DFT results

When Pd_Zn in wurtzite zinc oxide (charge 0, spin 1, about Cs symmetry, nucleus: O with 4 Zn at 1.97 to 1.99 Å, 5.11 Å from the atom with the most spin, mean of 3 alike) is calculated with DD-PBE0 on HSE06 geometries, the ¹⁷O isotropic hyperfine coupling constant is -1.12 MHz, the ¹⁷O anisotropic HFCC A_aniso (A∥ = A_iso + 2A_aniso) is -0.36 MHz, the electric quadrupole interaction constant eQV_zz/h of O-17 is 0.12 MHz and the integrated spin magnetization in the atom's Voronoi volume is 0.004 electrons. When a 6-layer stack of WS2 in AbA BcB CaC BcB AbA BcB stacking (sites lettered from the bottom, anions in capitals) is calculated with r2SCAN+rVV10 (remark: not checked against measurements), the calculated VBM–CBM gap is 1.2 eV. We ran r2SCAN meta-GGA on Mn_i in amorphous Si3N4 (for q = +2, averaged over cells with only the lowest-energy site of each counted) (remark: a learned potential made the glass; the guest binds to a flaw of the glass in some cells) and found that its QTAIM charge of Mn is 1.38 e and its N↑ − N↓ is 5 μB. When the reaction IrCp(CO)2* → IrCp(CO)* + CO* on Ir(211) precovered with 5.5 H per nm² (supercell area of 1.82 nm²) is calculated with harmonic transition-state theory on RPBE//rev-vdW-DF2 (remark: an adsorbate's ring lies on the surface, and has nearly left its metal; may be too fast, as any rise to the separated fragments isn't counted), the log10 of the forward rate constant in s⁻¹ at 200 °C is 12.9, the log10 of the forward rate constant in s⁻¹ at 300 °C is 13.0 and the log10 of the forward rate constant in s⁻¹ at 400 °C is 13.0. When the removal of one surface atom as H2O(g) on α-quartz SiO2(10-10) with 7.6 vicinal silanols per nm², after adsorbing 4.6 HF per nm² (1.31 nm² cell) is calculated with RPBE//r2SCAN+rVV10 (remark: not checked against measurements; an upper bound), the energy required for removal at the least strongly held site found, any ligands being taken from the surface is 0.48 eV. We ran TASK on r2SCAN geometries on F-43m GaSb with [Sn_Ga] = 1.1×10²¹ cm⁻³ (6.25% of Ga sites) (periodic dopant array, charge state q = 0, cell fixed to the undoped r2SCAN+rVV10 lattice, no SOC) (remark: not checked against measurements) and found that its doping-induced valence band edge shift (aligned at the host cores) is -0.059 eV, its Bloch spectral weight of the VB edge is 99 %, its Sn contribution to the valence band maximum is 1.5 %, its shift of the conduction band minimum on doping, referenced to the host atomic cores is -0.110 eV, its band-unfolding weight of the CBM state is 94 % and its proportion of the CBM wavefunction residing on Sn is 5.3 %. We ran HSE06 ΔSCF on r2SCAN+rVV10 geometries on a C atom (bonded to 3 H and N; C-N 1.45 Å; one of 6 alike) of intact adsorbed Hf(NMe2)4 on AlN(0001), with three F for every four top Al atoms (coverage 1.00 per nm²) (remark: its lab check passed, but had no case like this; the slab has an unscreened polarization field; partly dissociated, with a bond stretched by over 18%; the slab's own field lowers the top's lines by roughly 0.55 eV against the substrate's; a bond of the surface opens) and found that its E_B(C 1s) (adsorbate-free surface E_vac = 0, calibrated to one experimental line) is 291.30 eV. We ran r2SCAN on HSE06 geometries on a Fe_Ga-Zn_Ga pair in alpha-gallium nitride (-1 charge state, S = 5/2, symmetry close to Cs) and found that its total net spin on iron atoms is 3.98 electrons, its total net spin on gallium atoms is 0.12 electrons, its total net spin on nitrogen atoms is 0.88 electrons and its total net spin on zinc atoms is 0.01 electrons.